DFT results

| formula | space group | functional | R at λ = 450 nm [%] | R at λ = 550 nm [%] | R at λ = 633 nm [%] | R at λ = 650 nm [%] |
|---|---|---|---|---|---|---|
| Y2IrPdSi4 | Amm2 | r²SCAN | 44 | 52 | 49 | 49 |
| CaPd4Si4 | P42/nmc | r²SCAN | 52 | 56 | 54 | 53 |
| EuPdPt | Imma | r²SCAN | 54 | 59 | 58 | 58 |
| Ca2Mg3Pt2Ga | Cm | r²SCAN | 53 | 55 | 66 | 66 |